First-principles data

Formula; Symmetry; System; Theory; Remark; Result
Ba3BeN2O; P4/mmm; -; DFT-HSE06; without LO-TO splitting; highest-frequency Γ mode without LO–TO splitting 1206 1/cm
ScAgO2; P63/mmc; -1% biaxial strain in the (0001) plane; PET-OMAD-S (machine-learned potential); -; "mean κ_lat (T = 300 K) 16.68 W/mK; κ_lat ⊥ c at 300 K 16.54 W/mK; c-axis lattice thermal conductivity at 300 K 16.95 W/mK; isotropic average of the lattice thermal conductivity tensor at 300 K in the absence of isotopic disorder 16.72 W/mK"